At the r2SCAN+rVV10//rev-vdW-DF2 level, the reaction SiF2* → SiF* + F* on Ru(0001) (remark: the same calculation in rev-vdW-DF2 missed its lab check) shows an activation barrier from the adsorbed reactant of 1.07 eV and an energy of the transition state relative to the gas-phase reactant of -2.23 eV.

At the r2SCAN+rVV10//rev-vdW-DF2 level, *(CH3)2NNH2 → *CH3N(CH2)NH2 + *H on CH2CHCHCH2*-precovered Mo(110), 1.8 CH2CHCHCH2* nm⁻² (1.12 nm² surface supercell) (remark: the same calculation in rev-vdW-DF2 missed its lab check on clean surfaces' barriers) shows an activation barrier from the adsorbed reactant of 0.38 eV and an energy of the transition state less that on the clean surface, both relative to the gas of 0.30 eV.